Calculated properties

We ran ωB97M-V/SMD//B3LYP-D4 on the wet-etch step in which HF in water breaks the Si-C bond of the SiC or SiCO model cluster Si(CH2SiH3)2F-CH2SiH3 (associative attack at 1 molar etchant, with 3 more water molecules included explicitly) (remark: this method missed its lab check) and found that its Gibbs energy of the reactant complex relative to the separated reactants (25 °C) is 28.1 kJ/mol, its Gibbs energy of the intermediate relative to the separated reactants (adduct, 25 °C) is 64.7 kJ/mol, its Gibbs energy of the second transition state relative to the separated reactants (Si-C breaks and 2 H transfers, 25 °C) is 164.6 kJ/mol and its Gibbs energy of the product complex relative to the separated reactants (25 °C) is -75.1 kJ/mol.